a substitutional H on an O site in amorphous tin zinc oxide (Sn/Zn = 2/1) was studied in HSE06 (relaxed in HSE06) (remark: a learned potential made the glass; not checked against measurements), where its standard deviation over sites of the lowest single-hop barrier (charge +1, H moves among the metals) equals 0.40 eV.